DFT results

rhombohedral Bi2PbSe4 (R-3m, rhombohedral) by r2SCAN's bands fitted to HSE06's (with spin-orbit coupling) => band gap of the bands used, in HSE06 with spin-orbit coupling 0.06 eV
monoclinic AsS2 (P21, monoclinic) by r2SCAN's bands fitted to HSE06's (with spin-orbit coupling) => band gap of the bands used, in HSE06 with spin-orbit coupling 2.05 eV
orthorhombic GeAsSe (Pnna, orthorhombic) by r2SCAN's bands fitted to HSE06's (with spin-orbit coupling) => band gap of the bands used, in HSE06 with spin-orbit coupling 1.94 eV
CdZn4Se5 (I-4), temperature: 900, bands: hse06, carriers: electrons, doping: 19 by r2SCAN's bands fitted to HSE06's (with spin-orbit coupling) => band gap of the bands used, in HSE06 with spin-orbit coupling 2.04 eV
orthorhombic CdMgSeS (Pna21, orthorhombic), temperature: 600, bands: hse06, carriers: electrons, doping: 19 by r2SCAN's bands fitted to HSE06's (with spin-orbit coupling) => band gap of the bands used, in HSE06 with spin-orbit coupling 2.82 eV
cubic ZrBaO3 (Pm-3m, cubic) by r2SCAN's bands fitted to HSE06's (with spin-orbit coupling) => band gap of the bands used, in HSE06 with spin-orbit coupling 4.66 eV
BeGeP2 (I-42d) by r2SCAN's bands fitted to HSE06's (with spin-orbit coupling) => band gap of the bands used, in HSE06 with spin-orbit coupling 1.58 eV
monoclinic Al2Cu2Te3Se (C2, monoclinic) by r2SCAN's bands fitted to HSE06's (with spin-orbit coupling) => band gap of the bands used, in HSE06 with spin-orbit coupling 1.93 eV
triclinic TlSeS2 (P1, triclinic) by r2SCAN's bands fitted to HSE06's (with spin-orbit coupling) => band gap of the bands used, in HSE06 with spin-orbit coupling 1.25 eV
triclinic Ga4Sc4O11 (P1, triclinic) by r2SCAN's bands fitted to HSE06's (with spin-orbit coupling) => band gap of the bands used, in HSE06 with spin-orbit coupling 2.83 eV
MgSnP2 (I-42d) by r2SCAN's bands fitted to HSE06's (with spin-orbit coupling) => band gap of the bands used, in HSE06 with spin-orbit coupling 2.14 eV
orthorhombic Al4SiC4 (Pnma, orthorhombic), temperature: 900, bands: hse06, carriers: holes, doping: 19 by r2SCAN's bands fitted to HSE06's (with spin-orbit coupling) => band gap of the bands used, in HSE06 with spin-orbit coupling 2.04 eV
tetragonal InZn2AgS4 (I-4, tetragonal), temperature: 600, bands: hse06, carriers: electrons, doping: 19 by r2SCAN's bands fitted to HSE06's (with spin-orbit coupling) => band gap of the bands used, in HSE06 with spin-orbit coupling 2.09 eV
monoclinic Au2Ba4O7 (P21/c, monoclinic) by r2SCAN's bands fitted to HSE06's (with spin-orbit coupling) => band gap of the bands used, in HSE06 with spin-orbit coupling 3.13 eV
kawazulite (Bi2Te2Se), temperature: 600, bands: hse06, carriers: electrons, doping: 19 by r2SCAN's bands fitted to HSE06's (with spin-orbit coupling) => band gap of the bands used, in HSE06 with spin-orbit coupling 0.31 eV
rhombohedral Cd2TeSe (R3m, rhombohedral) by r2SCAN's bands fitted to HSE06's (with spin-orbit coupling) => band gap of the bands used, in HSE06 with spin-orbit coupling 0.75 eV
hexagonal ScAgO2 (P63/mmc, hexagonal), temperature: 300, bands: hse06, carriers: holes, doping: 19 by r2SCAN's bands fitted to HSE06's (with spin-orbit coupling) => band gap of the bands used, in HSE06 with spin-orbit coupling 3.53 eV
tetragonal In2TeS2 (I41md, tetragonal) by r2SCAN's bands fitted to HSE06's (with spin-orbit coupling) => band gap of the bands used, in HSE06 with spin-orbit coupling 2.38 eV
triclinic Ta2Te9 (P-1, triclinic) by r2SCAN's bands fitted to HSE06's (with spin-orbit coupling) => band gap of the bands used, in HSE06 with spin-orbit coupling 0.79 eV
orthorhombic InAsSe (Pnma, orthorhombic) by r2SCAN's bands fitted to HSE06's (with spin-orbit coupling) => band gap of the bands used, in HSE06 with spin-orbit coupling 1.22 eV
zincospiroffite (Zn2Te3O8) by r2SCAN's bands fitted to HSE06's (with spin-orbit coupling) => band gap of the bands used, in HSE06 with spin-orbit coupling 4.80 eV
monoclinic GaCd2AgSe2S2 (Cm, monoclinic) by r2SCAN's bands fitted to HSE06's (with spin-orbit coupling) => band gap of the bands used, in HSE06 with spin-orbit coupling 0.96 eV
orthorhombic SiTeS (Pbcm, orthorhombic), temperature: 600, bands: hse06, carriers: electrons, doping: 19 by r2SCAN's bands fitted to HSE06's (with spin-orbit coupling) => band gap of the bands used, in HSE06 with spin-orbit coupling 1.91 eV
tetragonal In2AgPSe2 (I-4m2, tetragonal) by r2SCAN's bands fitted to HSE06's (with spin-orbit coupling) => band gap of the bands used, in HSE06 with spin-orbit coupling 0.81 eV
orthorhombic InAgS2, temperature: 600, bands: hse06, carriers: electrons, doping: 19 by r2SCAN's bands fitted to HSE06's (with spin-orbit coupling) => band gap of the bands used, in HSE06 with spin-orbit coupling 1.61 eV
LiNbO3-type TiZnO3 by r2SCAN's bands fitted to HSE06's (with spin-orbit coupling) => band gap of the bands used, in HSE06 with spin-orbit coupling 4.48 eV
orthorhombic SnMg2GeN4 (Pmn21, orthorhombic) by r2SCAN's bands fitted to HSE06's (with spin-orbit coupling) => band gap of the bands used, in HSE06 with spin-orbit coupling 2.73 eV
wurtz-kesterite ZnAg2SiS4 by r2SCAN's bands fitted to HSE06's (with spin-orbit coupling) => band gap of the bands used, in HSE06 with spin-orbit coupling 2.92 eV
Cd4TeS3 (Pmn21) by r2SCAN's bands fitted to HSE06's (with spin-orbit coupling) => band gap of the bands used, in HSE06 with spin-orbit coupling 1.84 eV
orthorhombic ZnNa2Se2 (Ibam, orthorhombic) by r2SCAN's bands fitted to HSE06's (with spin-orbit coupling) => band gap of the bands used, in HSE06 with spin-orbit coupling 2.82 eV
Cs2RbAg3P2 (R-3m) by r2SCAN's bands fitted to HSE06's (with spin-orbit coupling) => band gap of the bands used, in HSE06 with spin-orbit coupling 2.09 eV
cubic ZnCd3S4 (P-43m, cubic) by r2SCAN's bands fitted to HSE06's (with spin-orbit coupling) => band gap of the bands used, in HSE06 with spin-orbit coupling 2.35 eV